Computed values

BiSbS2Te, free-standing 2D crystal / PBE / electron affinity: 4.78 eV